DFT results

An O atom (in O4Ru; bonded to Ru, and to Si of the surface) of reacted RuO4 (turned into CH3O4Ru (with CH3 from the slab, on Si)) on amorphous SiO2 bearing 4.1 silicon-bound CH3 groups per square nanometer (adsorbed at a surface density of 0.69 × 10¹⁴ per cm²) was studied in PBEsol ΔSCF on r²SCAN+rVV10 geometries (remark: its lab check passed, but had no case like this; one small patch, and a learned potential made the glass; other products may be lower), where its O 1s core-level binding energy (CLBE, from the surface's pre-adsorption vacuum level, aligned to one measured peak) equals 537.07 eV and its XPS chemical shift of O 1s from the substrate component equals -0.24 eV.